{"formula": "rhombohedral NaNdSe2", "sg": "R-3m, No. 166", "xc": "HSE06", "largest spin moment on one atom [μB]": 2.995}
{"formula": "Cu3In2GaSe6", "sg": "C2", "case": "Mn substituting for Cu (site 2 of 4), 1 in 6", "xc": "r2SCAN", "substitution energy [eV]": 0.06}
{"formula": "tetragonal MgTl2SiSe4", "sg": "I-42m, No. 121", "xc": "HSE06", "computed band gap [eV]": 1.25}
{"formula": "hexagonal ScAuIn", "sg": "P-62m, No. 189", "case": "(10-10) surface, 17.6 Å film", "xc": "HSE06", "computed band gap [eV]": 0.00}
{"formula": "trigonal Ag2TeI6", "sg": "P-31m, No. 162", "xc": "PBEsol+D3", "remark": "doubtful", "hole mass (harmonic mean over directions) [m_e]": 1.125}
{"formula": "trigonal TaWN", "sg": "P3m1, No. 156", "xc": "TM", "remark": "doubtful: it includes the strain energy of another functional's geometry", "energy of formation [eV per atom]": -0.36}
{"formula": "HfTe5", "sg": "Cm", "xc": "LDA", "energy of formation [eV per atom]": -0.41}
{"formula": "CuAu5Sn4", "sg": "I4", "case": "(110) surface, 11.8 Å film", "xc": "HSE06", "computed band gap [eV]": 0.00}
{"formula": "monoclinic Fe2PdNi6", "sg": "C2/m, No. 12", "xc": "MACE-MPA-0 (machine-learned potential)", "volume [Å³ per atom]": 11.7}
{"formula": "1T-platinum diselenide", "sg": "P-3m1, No. 164", "case": "substitutional scandium on the platinum site, 1 in 9", "xc": "GFN1-xTB (tight binding)", "density of states within about 0.4 eV of the Fermi level [states/eV per atom]": 0.422}
{"formula": "monoclinic RbAuSeS2", "sg": "C2/c, No. 15", "xc": "PBEsol", "remark": "doubtful", "hole mass (harmonic mean over directions) [m_e]": 0.705}
{"formula": "cubic Ba4ScBi3O12", "sg": "Im-3m, No. 229", "case": "substitutional iron on the bismuth site, 1 in 6", "xc": "r2SCAN", "lattice constant a [Å]": 8.459, "mean distance from the doped site to its 6 nearest neighbours [Å]": 2.062, "change in volume per atom [%]": -3.873}